Calculated properties

| Compound | Space group | System | Theory | Remark | Surface energy [J/m2] | observed |
|---|---|---|---|---|---|---|
| Ni8 Si1 | I4/mmm | (301) face | DFT-r2SCAN | - | 2.08 | - |
| As1 Ge1 Zr2 | Cmcm | (010) face | DFT-r2SCAN | - | 0.58 | - |
| Be27 Po1 S26 | P3m1 | (01-11) face | DFT-r2SCAN | - | 0.79 | - |
| Cr1 Cu1 O4 | P-1 | (001) face | r2SCAN+U+rVV10 | - | 0.21 | - |
| La1 O3 | P-4m2 | (001) face | DFT-r2SCAN | - | 0.13 | - |
| In1 O5 V2 | Cmcm | (110) face | DFT-r2SCAN | - | 1.03 | - |
| Be1 Cd1 Te2 | P41212 | (302) face | r2SCAN+rVV10 | - | 0.36 | - |
| Mg4 O7 Zn3 | P63 | (41-50) face | DFT-r2SCAN | - | 1.36 | - |
| Cu2 Nb1 Ni5 Te2 | I4/mmm | (001) face | DFT-r2SCAN | - | 0.43 | - |
| O25 P6 Si5 | R-3 | (10-11) face | r2SCAN+rVV10 | - | 1.45 | - |
| Hg2 O7 Ta2 | Fd-3m | (331) face | r2SCAN+rVV10 | - | 1.41 | - |
| Na2 O4 Te1 | Pbam | (101) face | DFT-r2SCAN | - | 0.64 | - |
| Al2 Be1 N4 Sn1 | Pmc21 | (110) face | DFT-r2SCAN | may be polar | 2.19 | - |
| C1 N4 Ta5 | Amm2 | (011) face | DFT-r2SCAN | - | 3.00 | - |
| O3 Zr2 | P42/nmc | (203) face | DFT-r2SCAN | - | 1.61 | - |
| Mg11 S16 Ti1 Zn4 | Fmm2 | (011) face | DFT-r2SCAN | - | 0.48 | - |
| half-Heusler ScPtSb | - | (100) face | DFT-r2SCAN | - | 1.40 | - |
| Ba2 In2 Pd3 Pt1 Tl2 | P-4m2 | (103) face | DFT-r2SCAN | - | 0.73 | - |
| ordered InAs0.25P0.75 | I-42m | (211) face | r2SCAN+rVV10 | - | 0.93 | - |
| TiO2-OI | - | (211) face | DFT-r2SCAN | - | 0.96 | TiO2 (brookite, Pbca): mean surface energy = 1 J/m² (calorimetry) |
| B2 Si1 W2 | Pmmn | (112) face | DFT-r2SCAN | - | 1.50 | - |
| Cu1 Na1 Te2 Zn1 | P3m1 | (10-11) face | DFT-r2SCAN | may be polar | 0.20 | - |
| N2 Ti1 Zn1 | P3m1 | (01-12) face | r2SCAN+rVV10 | - | 1.66 | - |
| Co1 In1 W2 | Cmcm | (010) face | DFT-r2SCAN | - | 0.68 | - |